Simulation summary

1. (1 0 0)-oriented SSe₂Te₂Zn₅ surface in I4̄m2, #119, t_film = 8.2 Å: LDA electron affinity 3.83 eV